At the rev-vdW-DF2 level, O3 adsorbed on bare W(110) (coverage 0.88 per nm², reacted: split into 3 × O (on W), 2 O-O bonds opened) shows a shortest O(adsorbate)-W(surface) bond length of 2.04 angstrom.